First-principles data

anatase-phase TiO2 in which cerium replaces 4 of the titanium atoms in 8 formula units, one special quasirandom structure, stress-free, space group P21, axes of the ideal anatase cell ordered a ≤ b
functional: PBEsol on r²SCAN+rVV10 geometries
remark: not checked against measurements; the anatase cell is probably only metastable; the anatase cell is partly reconstructed
average Born effective charge of Ce along the a axis: 5.73 e
bb component of the Born effective charge tensor averaged over Ce sites: 5.73 e
average Born effective charge of Ce along the c axis: 6.10 e
average Born effective charge of Ti along the a axis: 5.05 e
bb component of the Born effective charge tensor averaged over Ti sites: 5.05 e
average Born effective charge of Ti along the c axis: 5.05 e